InGaZnO4 in the amorphous state, Zn atom (bonded to 5 O; to 4 O without the defect; 2.58 Å from the defect) at interstitial H (charge -1; as a hydroxyl; nearest metals Ga at 2.4 Å, Ga at 2.4 Å, Zn at 2.6 Å, Zn at 3.1 Å and Zn at 3.1 Å) by r2SCAN (remark: such values missed their lab check; a learned potential made the glass; metals trap two of the electrons, and in HSE06 such forms are almost never as stable as charge +1; includes a lasting rearrangement of the glass) -> quadrupole coupling C_Q of ⁶⁷Zn 12.7 MHz, field-gradient asymmetry η 0.70
amorphous In-Ga-Zn oxide (In:Ga:Zn = 1:3:6), Zn atom (bonded to 4 O at 1.91 to 2.02 Å) (the lower in coupling of 2 such), defect-free, quenched sample 1 by LAK on r²SCAN geometries (remark: such values missed their lab check; a learned potential made the glass) -> quadrupole coupling C_Q of ⁶⁷Zn -20.2 MHz
a-InZnO (In:Zn = 1:3), Zn atom (neighbours O at 1.95, 2.00 and 2.05 Å; H at 1.69 Å; nearest metal Zn at 2.93 Å; 1.69 Å from the defect) at interstitial H (charge -1; as H on metal; nearest metals Zn at 1.7 Å, In at 1.9 Å, Zn at 2.6 Å, Zn at 2.8 Å and Zn at 3.2 Å) by LAK on r²SCAN geometries (remark: such values missed their lab check; a learned potential made the glass; usually not the lowest form at this charge) -> quadrupole coupling C_Q of ⁶⁷Zn 16.4 MHz, field-gradient asymmetry η 0.87
amorphous In-Ga-Zn-O (In:Ga:Zn = 1:1:4), Zn atom (bonded to 4 O; 2.58 Å from the defect) at interstitial H (charge +1; as a hydroxyl; nearest metals Ga at 2.5 Å, Zn at 2.5 Å, Zn at 2.6 Å, Zn at 2.7 Å and In at 2.8 Å) by HSE06 on r²SCAN geometries (remark: such values missed their lab check; a learned potential made the glass) -> quadrupole coupling C_Q of ⁶⁷Zn -24.7 MHz